First-principles data

crystal & case & theory & remark & initial-state Si 2p binding-energy shift from the perfect crystal (mean over 3 atoms 3.0 Å from the defect's centre) [eV] & initial-state Si 2p binding-energy shift from the perfect crystal (mean over 3 atoms 3.2 Å from the defect's centre) [eV] & initial-state Si 2p binding-energy shift from the perfect crystal (mean over 5 atoms 4.0 Å from the defect's centre) [eV] & initial-state Si 2p binding-energy shift from the perfect crystal (mean over 6 atoms 4.9 Å from the defect's centre) [eV] \\
\hline
Si & complex formed by an As substitutional and a Sn substitutional (As_{Si}–Sn_{Si}), in the q = +1 charge state & r2SCAN & such values missed their lab check; one k-point can split like atoms by about 0.3 eV; the frozen core may make Si's shifts 10 to 20% too large & 0.80 & 0.23 & 0.34 & 0.26 \\